DFT results

Within r2SCAN on HSE06 geometries, the complex formed by a La-on-Hf substitution and a Ti-on-Hf substitution in HfZrO4 (Pc, No. 7) (polar orthorhombic phase, Hf and Zr in alternate (001) planes, charge 0, spin 1/2, about C1 symmetry, nucleus: Zr with 7 O at 2.03 to 2.29 Å, 2.26 Å from the atom with the most spin) (remark: hardly checked against measurements for such a metal; a lower, rearranged state exists; the isotropic part lacks core polarization; in a test radical the isotropic part was over 25% off the all-electron value) is found to have a ⁹¹Zr anisotropic hyperfine coupling constant b (A∥ = a + 2b) of -0.41 MHz. Within PBEsol on HSE06 geometries, the complex formed by a W-on-Hf substitution and a Zr-on-Hf substitution in baddeleyite-type HfO2 (charge +1, spin 1/2, about C1 symmetry, nucleus: Zr with 7 O at 2.04 to 2.29 Å, part of the defect, 3.45 Å from the atom with the most spin) (remark: hardly checked against measurements for such a metal; the isotropic part lacks core polarization) is found to have a ⁹¹Zr anisotropic hyperfine coupling constant b (A∥ = a + 2b) of -0.21 MHz. The complex formed by a Zr-on-Si substitution and an interstitial Na atom in low quartz (SiO2) (charge 0, spin 1/2, about C1 symmetry, nucleus: Zr with 4 O at 1.97 to 2.06 Å, part of the defect and with the most spin) was studied in HSE06 (remark: hardly checked against measurements for such a metal; this charge is never the stable one; the orbital term is left out, and may be large; the isotropic part lacks core polarization), where its ⁹¹Zr anisotropic hyperfine coupling constant b (A∥ = a + 2b) equals 13.4 MHz. Within PBEsol on HSE06 geometries, La on Zr's site next to Ti on Zr's site in monoclinic ZrO2 (P21/c) (charge -2, spin 1/2, about C1 symmetry, nucleus: Zr with 7 O at 2.05 to 2.32 Å, 3.55 Å from the atom with the most spin) (remark: hardly checked against measurements for such a metal; the isotropic part lacks core polarization) is found to have a ⁹¹Zr anisotropic hyperfine coupling constant b (A∥ = a + 2b) of -0.44 MHz. Y on Al's site next to Zr on Al's site in alpha-Al2O3 (R-3c) (charge -1, spin 1, about C1 symmetry, nucleus: Zr with 6 O at 2.09 to 2.22 Å, part of the defect and with the most spin) was studied in r2SCAN on HSE06 geometries (remark: hardly checked against measurements for such a metal; the orbital term is left out, and may be large; the isotropic part lacks core polarization; in a test radical the isotropic part was over 25% off the all-electron value), where its ⁹¹Zr anisotropic hyperfine coupling constant b (A∥ = a + 2b) equals -10.6 MHz. A N-on-O substitution in tetragonal ZrSiO4 (I41/amd, No. 141) (charge +2, spin 1/2, about C1 symmetry, nucleus: Zr with 7 O at 2.02 to 2.45 Å and 1 N at 2.21 Å, 2.21 Å from the atom with the most spin) was studied in DD-PBE0 on HSE06 geometries (remark: a lower, rearranged state exists; the isotropic part lacks core polarization), where its ⁹¹Zr anisotropic hyperfine coupling constant b (A∥ = a + 2b) equals -0.71 MHz. Within DD-PBE0 on HSE06 geometries, Zr on Y's site in cubic Y2O3 (Ia-3) (charge 0, spin 1/2, on the Y site with 6 O at a mean 2.28 Å, about C3 symmetry, nucleus: Zr with 6 O at 2.17 to 2.25 Å, part of the defect and with the most spin) (remark: hardly checked against measurements for such a metal; the orbital term is left out, and may be large; the isotropic part lacks core polarization) is found to have a ⁹¹Zr anisotropic hyperfine coupling constant b (A∥ = a + 2b) of -10.1 MHz.